Relaxed structures from a DFT study of C2H6 adsorbed on Si(100)-(2×1), with one NH2 and one H on each dimer, and every NH2 on the same side of the row

They can include metastable forms and reference structures, such as a clean host or a free molecule. Learned potentials proposed many of the starting structures, and made any amorphous part.

A slab (C2H34N4Si56), relaxed in r2SCAN+rVV10 with the first 32 atoms held:
96
Lattice="10.8715 0 0 0 10.8715 0 0 0 32" pbc="T T F"
H 0.806 0.806 5.006
H 6.239 0.804 5
H 1.912 1.912 5.006
H 7.35 1.914 5
H 3.524 3.524 5.006
H 8.957 3.522 5
H 4.63 4.63 5.006
H 10.068 4.632 5
H 0.804 6.239 5
H 6.242 6.242 5.006
H 7.348 7.348 5.006
H 1.914 7.35 5
H 3.522 8.957 5
H 8.959 8.959 5.006
H 4.632 10.068 5
H 10.066 10.066 5.006
Si 0 0 5.928
Si 5.436 0 5.928
Si 2.718 2.718 5.928
Si 8.154 2.718 5.928
Si 0 5.436 5.928
Si 5.436 5.436 5.928
Si 2.718 8.154 5.928
Si 8.154 8.154 5.928
Si 4.077 1.359 7.287
Si 9.513 1.359 7.287
Si 1.359 4.077 7.287
Si 6.795 4.077 7.287
Si 4.077 6.795 7.287
Si 9.513 6.795 7.287
Si 1.359 9.513 7.287
Si 6.795 9.513 7.287
Si 8.131 0.022 8.644
Si 5.459 2.695 8.643
Si 10.848 2.743 8.643
Si 8.176 5.414 8.644
Si 2.694 5.459 8.643
Si 0.022 8.132 8.644
Si 5.415 8.177 8.644
Si 2.741 10.849 8.644
Si 1.36 1.362 9.918
Si 4.076 4.077 9.917
Si 6.797 6.796 9.922
Si 9.512 9.513 9.922
Si 6.794 1.357 10.082
Si 9.511 4.077 10.082
Si 1.358 6.795 10.081
Si 4.079 9.514 10.082
Si 0.002 0.003 11.235
Si 2.723 2.715 11.237
Si 5.436 5.434 11.235
Si 8.16 8.149 11.245
Si 8.159 2.709 11.48
Si 0.006 5.428 11.481
Si 2.726 8.147 11.477
Si 5.444 10.864 11.484
Si 9.605 1.297 12.733
Si 4.009 1.428 12.726
Si 1.452 4.012 12.726
Si 6.72 4.143 12.716
Si 4.168 6.732 12.73
Si 9.447 6.858 12.733
Si 6.889 9.448 12.736
Si 1.294 9.586 12.712
Si 2.209 0.505 13.935
Si 4.925 3.228 13.938
Si 7.64 5.933 13.931
Si 10.375 8.663 13.928
Si 0.525 2.239 13.973
Si 3.235 4.957 13.971
Si 5.96 7.668 13.972
Si 8.685 10.387 13.975
H 2.587 0.121 15.333
H 5.311 2.851 15.337
H 7.997 5.532 15.328
H 10.786 8.305 15.322
N 0.229 2.738 15.615
N 2.913 5.453 15.612
N 5.661 8.148 15.622
N 8.397 10.867 15.627
H 10.636 3.628 15.744
H 2.414 6.327 15.722
H 7.872 0.85 15.76
H 5.176 9.026 15.752
H 10.677 2.049 16.225
H 2.481 4.755 16.207
H 10.537 6.031 16.238
H 5.237 7.446 16.217
H 8.02 10.151 16.237
H 8.511 7.307 17.01
H 9.586 5.035 17.343
C 10.184 5.946 17.27
H 9.97 8.077 17.63
C 9.369 7.167 17.673
H 0.187 5.817 17.912
H 8.987 7.068 18.691

A slab (C2H34N4Si56), relaxed in r2SCAN+rVV10 with the first 32 atoms held:
96
Lattice="10.8715 0 0 0 10.8715 0 0 0 32" pbc="T T F"
H 0.806 0.806 5.006
H 6.239 0.804 5
H 1.912 1.912 5.006
H 7.35 1.914 5
H 3.524 3.524 5.006
H 8.957 3.522 5
H 4.63 4.63 5.006
H 10.068 4.632 5
H 0.804 6.239 5
H 6.242 6.242 5.006
H 7.348 7.348 5.006
H 1.914 7.35 5
H 3.522 8.957 5
H 8.959 8.959 5.006
H 4.632 10.068 5
H 10.066 10.066 5.006
Si 0 0 5.928
Si 5.436 0 5.928
Si 2.718 2.718 5.928
Si 8.154 2.718 5.928
Si 0 5.436 5.928
Si 5.436 5.436 5.928
Si 2.718 8.154 5.928
Si 8.154 8.154 5.928
Si 4.077 1.359 7.287
Si 9.513 1.359 7.287
Si 1.359 4.077 7.287
Si 6.795 4.077 7.287
Si 4.077 6.795 7.287
Si 9.513 6.795 7.287
Si 1.359 9.513 7.287
Si 6.795 9.513 7.287
Si 8.131 0.025 8.644
Si 5.458 2.696 8.643
Si 10.848 2.741 8.643
Si 8.176 5.413 8.644
Si 2.696 5.459 8.644
Si 0.023 8.132 8.643
Si 5.413 8.176 8.644
Si 2.74 10.849 8.644
Si 1.358 1.359 9.919
Si 4.079 4.077 9.921
Si 6.795 6.794 9.921
Si 9.513 9.515 9.918
Si 6.794 1.36 10.082
Si 9.511 4.076 10.082
Si 1.359 6.795 10.081
Si 4.076 9.512 10.081
Si 2.719 2.716 11.236
Si 5.443 5.431 11.242
Si 8.156 8.155 11.234
Si 0.004 10.868 11.239
Si 8.159 2.711 11.483
Si 0.006 5.429 11.478
Si 2.724 8.147 11.481
Si 5.441 10.865 11.479
Si 9.604 1.293 12.731
Si 4.004 1.426 12.718
Si 1.45 4.013 12.73
Si 6.729 4.143 12.733
Si 4.169 6.729 12.728
Si 9.444 6.865 12.715
Si 6.887 9.45 12.729
Si 1.291 9.581 12.726
Si 2.209 0.508 13.939
Si 4.924 3.218 13.933
Si 7.649 5.95 13.933
Si 10.364 8.657 13.934
Si 0.52 2.237 13.971
Si 3.242 4.953 13.971
Si 5.957 7.674 13.969
Si 8.677 10.387 13.973
H 2.593 0.13 15.337
H 5.29 2.819 15.328
H 8.049 5.597 15.331
H 10.741 8.274 15.333
N 0.202 2.737 15.612
N 2.944 5.446 15.618
N 5.645 8.162 15.614
N 8.377 10.866 15.62
H 10.563 3.606 15.713
H 2.433 6.311 15.737
H 5.163 9.044 15.733
H 7.9 0.876 15.76
H 10.644 2.04 16.21
H 7.735 3.161 16.159
H 2.541 4.741 16.224
H 5.207 7.466 16.206
H 7.962 10.165 16.221
C 7.817 3.34 17.235
H 6.482 5.048 17.233
H 8.738 3.904 17.4
H 5.687 3.529 17.621
H 7.931 2.374 17.733
C 6.607 4.099 17.758
H 6.708 4.319 18.822

A slab (C2H34N4Si56), relaxed in r2SCAN+rVV10 with the first 32 atoms held:
96
Lattice="10.8715 0 0 0 10.8715 0 0 0 32" pbc="T T F"
H 0.806 0.806 5.006
H 6.239 0.804 5
H 1.912 1.912 5.006
H 7.35 1.914 5
H 3.524 3.524 5.006
H 8.957 3.522 5
H 4.63 4.63 5.006
H 10.068 4.632 5
H 0.804 6.239 5
H 6.242 6.242 5.006
H 7.348 7.348 5.006
H 1.914 7.35 5
H 3.522 8.957 5
H 8.959 8.959 5.006
H 4.632 10.068 5
H 10.066 10.066 5.006
Si 0 0 5.928
Si 5.436 0 5.928
Si 2.718 2.718 5.928
Si 8.154 2.718 5.928
Si 0 5.436 5.928
Si 5.436 5.436 5.928
Si 2.718 8.154 5.928
Si 8.154 8.154 5.928
Si 4.077 1.359 7.287
Si 9.513 1.359 7.287
Si 1.359 4.077 7.287
Si 6.795 4.077 7.287
Si 4.077 6.795 7.287
Si 9.513 6.795 7.287
Si 1.359 9.513 7.287
Si 6.795 9.513 7.287
Si 8.132 0.024 8.644
Si 5.459 2.696 8.643
Si 10.848 2.74 8.644
Si 8.176 5.413 8.643
Si 2.695 5.461 8.643
Si 0.022 8.132 8.644
Si 5.412 8.178 8.643
Si 2.74 10.85 8.644
Si 1.358 1.359 9.922
Si 4.077 4.08 9.917
Si 6.793 6.795 9.917
Si 9.514 9.514 9.922
Si 6.797 1.36 10.082
Si 9.512 4.075 10.082
Si 1.357 6.795 10.082
Si 4.075 9.513 10.081
Si 2.72 2.722 11.234
Si 5.441 5.432 11.236
Si 8.152 8.153 11.234
Si 0.006 10.867 11.245
Si 8.161 2.711 11.485
Si 0.004 5.427 11.48
Si 2.724 8.147 11.48
Si 5.443 10.866 11.477
Si 9.607 1.295 12.736
Si 4.011 1.434 12.711
Si 1.45 4.015 12.733
Si 6.726 4.147 12.727
Si 4.17 6.73 12.725
Si 9.437 6.861 12.715
Si 6.885 9.45 12.729
Si 1.294 9.576 12.733
Si 2.222 0.51 13.928
Si 4.925 3.225 13.936
Si 7.642 5.947 13.939
Si 10.358 8.65 13.931
Si 0.531 2.233 13.976
Si 3.241 4.959 13.973
Si 5.951 7.676 13.971
Si 8.678 10.386 13.971
H 2.635 0.153 15.32
H 5.303 2.84 15.334
H 8.028 5.57 15.337
H 10.714 8.246 15.326
N 0.242 2.712 15.628
N 2.943 5.462 15.614
N 5.626 8.173 15.611
N 8.379 10.867 15.621
H 2.472 6.349 15.738
H 5.131 9.05 15.72
H 7.892 0.873 15.75
H 10.587 3.565 15.761
H 10.739 1.994 16.238
H 2.522 4.772 16.224
H 5.189 7.477 16.204
H 7.956 10.165 16.218
H 2.362 8.787 16.27
H 0.308 10.066 16.956
C 1.982 8.722 17.294
H 1.389 7.807 17.369
C 1.147 9.946 17.646
H 1.744 10.858 17.602
H 2.839 8.615 17.962
H 0.735 9.866 18.654

A slab (C2H34N4Si56), relaxed in r2SCAN+rVV10 with the first 32 atoms held:
96
Lattice="10.8715 0 0 0 10.8715 0 0 0 32" pbc="T T F"
H 0.806 0.806 5.006
H 6.239 0.804 5
H 1.912 1.912 5.006
H 7.35 1.914 5
H 3.524 3.524 5.006
H 8.957 3.522 5
H 4.63 4.63 5.006
H 10.068 4.632 5
H 0.804 6.239 5
H 6.242 6.242 5.006
H 7.348 7.348 5.006
H 1.914 7.35 5
H 3.522 8.957 5
H 8.959 8.959 5.006
H 4.632 10.068 5
H 10.066 10.066 5.006
Si 0 0 5.928
Si 5.436 0 5.928
Si 2.718 2.718 5.928
Si 8.154 2.718 5.928
Si 0 5.436 5.928
Si 5.436 5.436 5.928
Si 2.718 8.154 5.928
Si 8.154 8.154 5.928
Si 4.077 1.359 7.287
Si 9.513 1.359 7.287
Si 1.359 4.077 7.287
Si 6.795 4.077 7.287
Si 4.077 6.795 7.287
Si 9.513 6.795 7.287
Si 1.359 9.513 7.287
Si 6.795 9.513 7.287
Si 8.132 0.023 8.644
Si 5.458 2.696 8.643
Si 10.849 2.74 8.644
Si 8.176 5.414 8.643
Si 2.695 5.461 8.643
Si 0.023 8.132 8.644
Si 5.412 8.177 8.643
Si 2.74 10.849 8.644
Si 1.359 1.359 9.921
Si 4.078 4.08 9.918
Si 6.793 6.796 9.919
Si 9.515 9.514 9.921
Si 6.794 1.359 10.081
Si 9.512 4.077 10.081
Si 1.359 6.796 10.083
Si 4.075 9.512 10.082
Si 2.721 2.719 11.234
Si 5.439 5.434 11.239
Si 8.156 8.152 11.235
Si 0.007 10.866 11.243
Si 8.159 2.712 11.479
Si 0.006 5.43 11.479
Si 2.723 8.148 11.485
Si 5.441 10.865 11.478
Si 9.605 1.295 12.728
Si 4.008 1.43 12.717
Si 1.452 4.016 12.728
Si 6.727 4.145 12.724
Si 4.169 6.731 12.733
Si 9.441 6.862 12.719
Si 6.886 9.45 12.727
Si 1.292 9.579 12.737
Si 2.212 0.516 13.935
Si 4.929 3.221 13.934
Si 7.646 5.943 13.936
Si 10.357 8.655 13.937
Si 0.521 2.241 13.968
Si 3.244 4.951 13.974
Si 5.96 7.674 13.969
Si 8.677 10.389 13.969
H 2.607 0.167 15.336
H 5.308 2.839 15.333
H 8.028 5.566 15.335
H 10.716 8.262 15.336
N 8.373 0.009 15.615
N 0.211 2.733 15.612
N 2.946 5.428 15.623
N 5.655 8.167 15.613
H 7.861 0.874 15.733
H 10.591 3.61 15.729
H 5.163 9.044 15.736
H 2.445 6.296 15.761
H 10.655 2.035 16.209
H 2.546 4.718 16.225
H 5.226 7.469 16.211
H 2.586 8.535 16.163
H 7.966 10.175 16.217
H 1.379 9.409 17.088
C 2.236 8.74 17.18
H 1.879 7.803 17.612
H 3.703 10.288 17.59
C 3.337 9.358 18.03
H 4.189 8.684 18.14
H 2.976 9.593 19.033
